Computed values

- B-doped wurtzite Al0.75Sc0.25N with B on 4.17% of cation sites, stress-free, one quasi-random Al34Sc12B2N48 cell, uniform polarization reversal through the layered hexagonal structure: r²SCAN (remark: the same calculation in r2SCAN+rVV10 missed its lab check; real films switch at far lower fields) intrinsic coercive field from the maximum slope of the switching path, forward 17.8 MV/cm, intrinsic coercive field from the maximum slope of the switching path, backward 17.6 MV/cm
- polar orthorhombic (Pca21) HfO2 with Ba on 3.12% of the cation sites and compensating vacancies on 1.56% of the O sites, (001) film at +3% biaxial strain, one quasi-random Hf31BaO63 cell, uniform polarization reversal with oxygen crossing the cation planes, through Pbcm: r2SCAN+rVV10 (remark: this method missed its lab check; real films switch at far lower fields) intrinsic coercive field from the maximum slope of the switching path, forward 16.9 MV/cm, intrinsic coercive field from the maximum slope of the switching path, backward 16.6 MV/cm